Calculated properties

We ran r²SCAN+rVV10 on rutile TiO2 ((001) film strained 50% of the way to the lattice of MoO2, space group I-4, the ideal rutile cell's axes a ≤ b) (remark: this method missed its lab check; r2SCAN+rVV10 missed a lab check of how strain shifts anatase's soft mode; undoped rutile TiO2 comes out much too soft) and found that its soft-mode frequency ω_s in the a direction is 113 1/cm, its frequency of the soft mode polarized along b is 113 1/cm, its soft-mode frequency ω_s in the c direction is 142 1/cm, its relative weight of the soft mode in the phonon part of the permittivity (E ∥ a) is 0.50, its proportion of the ionic dielectric response along b arising from the soft phonon is 0.50 and its Δε_soft/ε_ion along c is 0.93. When perovskite-type BaZrO3 ((001) film at +3% biaxial strain, space group Ima2, pseudocubic axes a ≤ b) is calculated with LDA (remark: the same calculation in r2SCAN+rVV10 missed its lab check; functionals disagree on how polar it is; the cell is polar, so this may be a frozen ferroelectric's response; its symmetry isn't settled; r2SCAN+rVV10 missed a lab check of how strain shifts anatase's soft mode), the soft-mode frequency ω_s in the a direction is 46 1/cm, the frequency of the soft mode polarized along b is 46 1/cm, the soft-mode frequency ω_s in the c direction is 104 1/cm, the relative weight of the soft mode in the phonon part of the permittivity (E ∥ a) is 0.66, the proportion of the ionic dielectric response along b arising from the soft phonon is 0.66 and the Δε_soft/ε_ion along c is 0.43. When perovskite-type SrTiO3 ((110) film clamped to the lattice of LaNiO3, space group Imm2, pseudocubic axes a ≤ b) is calculated with PBEsol (remark: the same calculation in r2SCAN+rVV10 missed its lab check; functionals disagree on whether it's polar; the cell is polar, so this may be a frozen ferroelectric's response; r2SCAN+rVV10 missed a lab check of how strain shifts anatase's soft mode; omits the quantum motion that keeps real SrTiO3 non-polar), the soft-mode frequency ω_s in the a direction is 62 1/cm, the frequency of the soft mode polarized along b is 62 1/cm, the soft-mode frequency ω_s in the c direction is 148 1/cm, the relative weight of the soft mode in the phonon part of the permittivity (E ∥ a) is 0.30, the proportion of the ionic dielectric response along b arising from the soft phonon is 0.32 and the Δε_soft/ε_ion along c is 0.42. We ran r²SCAN+rVV10 on (In, Ta) co-doped anatase TiO2 (1 In_Ti + 1 Ta_Ti in 8 f.u.) (most stable configuration found, cell and ions fully relaxed, P-42m symmetry, ideal anatase axes (a ≤ b)) (remark: this method missed its lab check; functionals disagree on whether it's polar; its symmetry isn't settled) and found that its soft-mode frequency ω_s in the a direction is 35 1/cm, its frequency of the soft mode polarized along b is 35 1/cm, its soft-mode frequency ω_s in the c direction is 322 1/cm, its relative weight of the soft mode in the phonon part of the permittivity (E ∥ a) is 0.63, its proportion of the ionic dielectric response along b arising from the soft phonon is 0.63 and its Δε_soft/ε_ion along c is 0.46. We ran LDA on rutile TiO2 with 1 N for O and 1 F for O in 8 formula units (lowest arrangement found, stress-free, space group Cm, the ideal rutile cell's axes a ≤ b) (remark: the same calculation in r2SCAN+rVV10 missed its lab check; undoped rutile TiO2 comes out much too soft) and found that its soft-mode frequency ω_s in the a direction is 94 1/cm, its frequency of the soft mode polarized along b is 94 1/cm, its soft-mode frequency ω_s in the c direction is 110 1/cm, its relative weight of the soft mode in the phonon part of the permittivity (E ∥ a) is 0.12, its proportion of the ionic dielectric response along b arising from the soft phonon is 0.12 and its Δε_soft/ε_ion along c is 0.52. When TiO2 (anatase, 8 f.u. cell, 3 Si in place of Ti) (one SQS realization, zero-stress geometry, s.g. P2, axes in the parent anatase setting with a ≤ b) is calculated with PBEsol (remark: the same calculation in r2SCAN+rVV10 missed its lab check), the soft-mode frequency ω_s in the a direction is 350 1/cm, the frequency of the soft mode polarized along b is 350 1/cm, the soft-mode frequency ω_s in the c direction is 422 1/cm, the relative weight of the soft mode in the phonon part of the permittivity (E ∥ a) is 0.11, the proportion of the ionic dielectric response along b arising from the soft phonon is 0.11 and the Δε_soft/ε_ion along c is 0.34. We ran r²SCAN+rVV10 on a SrTiO3/BaZrO3 superlattice (perovskite structure, (001) orientation) (2 and 2 cation planes in turn, stress-free, space group Pc, pseudocubic axes a ≤ b) (remark: this method missed its lab check; the cell is polar, so this may be a frozen ferroelectric's response; omits the quantum motion that keeps real SrTiO3 non-polar) and found that its soft-mode frequency ω_s in the a direction is 217 1/cm, its frequency of the soft mode polarized along b is 217 1/cm, its soft-mode frequency ω_s in the c direction is 190 1/cm, its relative weight of the soft mode in the phonon part of the permittivity (E ∥ a) is 0.07, its proportion of the ionic dielectric response along b arising from the soft phonon is 0.07 and its Δε_soft/ε_ion along c is 0.32. We ran PBEsol on perovskite SrHfO3 with 1 Al for Hf and 1 Nb for Hf in 8 formula units (lowest arrangement found, stress-free, space group P-1, pseudocubic axes a ≤ b ≤ c) (remark: the same calculation in r2SCAN+rVV10 missed its lab check) and found that its soft-mode frequency ω_s in the a direction is 64 1/cm, its frequency of the soft mode polarized along b is 64 1/cm, its soft-mode frequency ω_s in the c direction is 64 1/cm, its relative weight of the soft mode in the phonon part of the permittivity (E ∥ a) is 0.17, its proportion of the ionic dielectric response along b arising from the soft phonon is 0.32 and its Δε_soft/ε_ion along c is 0.18. We ran r²SCAN+rVV10 on rutile-type TiO2 ((110) film strained 50% of the way to the lattice of RhO2, space group Ima2, the ideal rutile cell's axes a ≤ b) (remark: this method missed its lab check; functionals disagree on how polar it is; r2SCAN+rVV10 missed a lab check of how strain shifts anatase's soft mode; undoped rutile TiO2 comes out much too soft) and found that its soft-mode frequency ω_s in the a direction is 106 1/cm, its frequency of the soft mode polarized along b is 106 1/cm, its soft-mode frequency ω_s in the c direction is 23 1/cm, its relative weight of the soft mode in the phonon part of the permittivity (E ∥ a) is 0.52, its proportion of the ionic dielectric response along b arising from the soft phonon is 0.52 and its Δε_soft/ε_ion along c is 0.94. We ran r²SCAN+rVV10 on rutile TiO2 with 3 substitutional Sc_Ti and 1 interstitial Sc in 16 formula units (most stable of the configurations tested, unstressed P1 structure, axes as in ideal rutile with a ≤ b) (remark: this method missed its lab check; the rutile cell can't hold a distortion that may lower it; undoped rutile TiO2 comes out much too soft) and found that its soft-mode frequency ω_s in the a direction is 174 1/cm, its frequency of the soft mode polarized along b is 122 1/cm, its soft-mode frequency ω_s in the c direction is 273 1/cm, its relative weight of the soft mode in the phonon part of the permittivity (E ∥ a) is 0.19, its proportion of the ionic dielectric response along b arising from the soft phonon is 0.11 and its Δε_soft/ε_ion along c is 0.10. We ran r²SCAN+rVV10 on perovskite SrTiO3 ((111) film clamped to the lattice of SrVO3, space group P-1, pseudocubic axes a ≤ b ≤ c) (remark: this method missed its lab check; r2SCAN+rVV10 missed a lab check of how strain shifts anatase's soft mode; omits the quantum motion that keeps real SrTiO3 non-polar) and found that its soft-mode frequency ω_s in the a direction is 77 1/cm, its frequency of the soft mode polarized along b is 77 1/cm, its soft-mode frequency ω_s in the c direction is 77 1/cm, its relative weight of the soft mode in the phonon part of the permittivity (E ∥ a) is 0.64, its proportion of the ionic dielectric response along b arising from the soft phonon is 0.61 and its Δε_soft/ε_ion along c is 0.30. We ran PBEsol on perovskite SrTiO3 ((110) film clamped to the lattice of CaRuO3, space group Imm2, pseudocubic axes a ≤ b) (remark: the same calculation in r2SCAN+rVV10 missed its lab check; functionals disagree on whether it's polar; the cell is polar, so this may be a frozen ferroelectric's response; r2SCAN+rVV10 missed a lab check of how strain shifts anatase's soft mode; omits the quantum motion that keeps real SrTiO3 non-polar) and found that its soft-mode frequency ω_s in the a direction is 55 1/cm, its frequency of the soft mode polarized along b is 55 1/cm, its soft-mode frequency ω_s in the c direction is 139 1/cm, its relative weight of the soft mode in the phonon part of the permittivity (E ∥ a) is 0.34, its proportion of the ionic dielectric response along b arising from the soft phonon is 0.35 and its Δε_soft/ε_ion along c is 0.77.